DFT results

At the HSE06 level, Si3C2 [Cm] shows a calculated band gap of 0.00 eV.
At the HSE06 level, ordered Ga₀.₅Al₀.₅P₀.₅Sb₀.₅ [R3m] shows a calculated band gap of 0.98 eV.
At the PBEsol level, KFe₂IO₆ [R3] shows a calculated band gap of 1.01 eV.
At the BEEF-vdW level, ordered Sr₀.₅Ca₀.₅NbB₄ [Immm] shows a calculated band gap of 0.00 eV.